Computed values

TlTe2 (P-3m1)
functional: r2SCAN+rVV10
total magnetic moment per atom: 0.00 μ_B/atom

Ga2Li3 (R-3m)
functional: GGA-PBE
total magnetic moment per atom: 0.00 μ_B/atom

NiCrIO6 (P42nm)
functional: r2SCAN+U
total magnetic moment per atom: 0.00 μ_B/atom

Mn4RbAsTe3 (Amm2)
functional: r2SCAN+rVV10
total magnetic moment per atom: 0.00 μ_B/atom

BaLa2S6 (Pmn21)
functional: r2SCAN+rVV10
total magnetic moment per atom: 0.00 μ_B/atom

Ga2Pt4Na (P42/mnm)
functional: r²SCAN
total magnetic moment per atom: 0.00 μ_B/atom

Ca4Pd3Ge (Pmn21)
functional: r²SCAN
total magnetic moment per atom: 0.00 μ_B/atom

Mn4LuSrP4 (P4/mmm)
functional: r²SCAN
total magnetic moment per atom: 0.00 μ_B/atom